| Compound | Space group | Case | Theory | Result |
|---|---|---|---|---|
| TmB₁₈C₃ | Imma, No. 74 | - | r2SCAN | density 4.02 g/cm³; energy above competing phases -27 meV/atom |
| FeNi₃Ge₄ | R3, No. 146 | - | r2SCAN | density 8.54 g/cm³; energy above competing phases 160 meV/atom; cohesive energy 4.32 eV/atom; states at Fermi level 0.29 per eV per atom |
| BiNbSe₄ | P3, No. 143 | - | r2SCAN+rVV10 | density 6.46 g/cm³; energy above competing phases 39 meV/atom; cohesive energy 4.02 eV/atom; states at Fermi level 0.22 per eV per atom |
| Co2VO5 | C2/c | - | r2SCAN+U | density 4.35 g/cm³; energy above competing phases 66 meV/atom |
| CsVF₃ | P6₃/mmc, No. 194 | - | r2SCAN | density 4.42 g/cm³; energy above competing phases 22 meV/atom; cohesive energy 4.65 eV/atom |
| FePdAs | I-4m2, No. 119 | - | r2SCAN | density 8.13 g/cm³; cohesive energy 3.99 eV/atom; states at Fermi level 0.692 per eV per atom |
| Co₅AlSi₂ | Pbam, No. 55 | - | r2SCAN | density 7.35 g/cm³; energy above competing phases 81 meV/atom; cohesive energy 4.87 eV/atom; states at Fermi level 0.59 per eV per atom |
| InMoO | P-3 | - | r2SCAN | density 7.53 g/cm³; energy above competing phases 70 meV/atom; cohesive energy 4.63 eV/atom; states at Fermi level 0.29 per eV per atom |
| BiSc₃O₆ | R-3, No. 148 | - | r2SCAN+rVV10 | density 5.48 g/cm³; energy above competing phases 76 meV/atom; cohesive energy 6.42 eV/atom |
| Sc₃AlTe₆ | P-1, No. 2 | nonmagnetic calculation | r2SCAN+rVV10 | density 5.02 g/cm³; cohesive energy 4.30 eV/atom |
| MnGeS₃ | C2/c, No. 15 | - | r2SCAN+rVV10 | density 3.66 g/cm³; energy above competing phases 58 meV/atom; cohesive energy 3.99 eV/atom |
| Au₂RuSe₃ | Pm, No. 6 | - | r2SCAN+rVV10 | density 9.76 g/cm³; energy above competing phases 68 meV/atom; cohesive energy 3.97 eV/atom; states at Fermi level 0.13 per eV per atom |